## SiO$_2$ (space group P4$_1$2$_1$2), low cristobalite, [001] uniaxial tensile loading, transverse and shear stresses relaxed
DFT-r2SCAN results
remark: past the first instability in r2SCAN
distance between the Si-O neighbours that the load stretches most (at 5% tensile strain): 1.613 Å
distance between the Si-O neighbours that the load stretches most (at 7.5% tensile strain): 1.612 Å
distance between the Si-O neighbours that the load stretches most (at 10% tensile strain): 1.612 Å
distance between the Si-O neighbours that the load stretches most (at 12.5% tensile strain): 1.611 Å
distance between the Si-O neighbours that the load stretches most (at 15% tensile strain): 1.613 Å
distance between the Si-O neighbours that the load stretches most (at 15.6% tensile strain): 1.613 Å